| formula | system | functional | remark | result |
|---|---|---|---|---|
| a single Cl adatom on bare InP(110) | - | HSE06+D3(BJ)//r2SCAN+rVV10 | not checked against measurements | adsorption energy from the free atom (negative if bound) -2.460 eV |
| amorphous Ga-Zn oxide (Ga:Zn = 1:2) | O atom (bonded to 2 Ga and 1 Zn; 3.99 Å from the defect) at an O vacancy holding two H (charge +2; as one H on metal and a hydroxyl; the missing O was bonded to 2 Ga and 1 Zn; nearest metals Ga at 1.9 Å, Ga at 1.9 Å, Ga at 2.9 Å, Zn at 3.0 Å and Zn at 3.3 Å) | LAK on r2SCAN geometries | such values missed their lab check; a learned potential made the glass; the sign means little, as η is near 1 | quadrupole coupling C_Q of ¹⁷O -4.39 MHz |